Computed values

- amorphous SiO$_{2}$ surface carrying 4.1 × 10¹⁴ OH/cm², band of the umbrella of CH3 bonded to N (2 modes per cell) at the reacting site before the step O-H* + (O)2Hf(C5H5)(NMe2)* → (O)3Hf(C5H5)* + HNMe2 (earlier: HfCp(NMe2)3 binds at O-H and loses NMe2 as HNMe2, then the grafted group loses NMe2 as HNMe2 to another O-H), computational cell 1.5 nm² in area: DFT (PBEsol) (remark: not checked against measurements; one small patch, and a learned potential made the glass; rough, from few k-points) IR intensity per cell summed over both in-plane directions 2.0 km/mol
- amorphous InGaZnO$_{4}$ surface carrying 6.9 × 10¹⁴ OH/cm², band of the bend of OH bonded to two Zn (mixed with the Mo-O stretch of O bonded to Ga and Mo; the 2nd highest in wavenumber of 3 such; one mode per cell) at the reacting site before the step O-MoO2Cl* + H2O → O-MoO2(OH)* + HCl (earlier: MoO2Cl2 binds at O-H and loses Cl as HCl), computational cell 1.2 nm² in area: rev-vdW-DF2 (remark: not checked against measurements; one small patch, and a learned potential made the glass) infrared intensity I$_{⊥}$ (per cell, field perpendicular to the surface plane) 0.1 km/mol
- pristine Ru(0001) slab, band of the in-plane vibration of H bonded to three Ru (the higher in wavenumber of 2 such; one mode per cell) at the reacting site after the step NMe2* → MeN=CH2* + H* (earlier: NMe2 is adsorbed alone), computational cell 1.0 nm² in area: DFT (PBEsol) (remark: not checked against measurements; the product may have lower forms) infrared intensity I$_{⊥}$ (per cell, field perpendicular to the surface plane) 0.5 km/mol
- β-Si$_{3}$N$_{4}$(0001) with NH$_{2}$ and NH coverages of 6.0 and 6.0 nm⁻², band of the antisymmetric deformation of CH3 bonded to C (mixed with the bend of CH bonded to two C and Ru; 3 modes per cell) at the reacting site after the step N-H* + Ru(EtCp)(dmpd) → N-Ru(EtCp)* + Hdmpd (dmpd = 2,4-dimethylpentadienyl), computational cell 1.5 nm² in area: rev-vdW-DF2 (remark: not checked against measurements; the product may have lower forms) infrared intensity I$_{⊥}$ (per cell, field perpendicular to the surface plane) 7.2 km/mol
- Si(111) slab with a single H atom adsorbed on every top-layer atom, band of the symmetric C-H stretch of CH3 bonded to C (3 modes per cell) at the reacting site after the step Si-H* + Hf(NEtMe)4 → Si-Hf(NEtMe)3* + HNEtMe, computational cell 1.2 nm² in area: rev-vdW-DF2 (remark: not checked against measurements; the product may have lower forms) infrared intensity I$_{⊥}$ (per cell, field perpendicular to the surface plane) 0.1 km/mol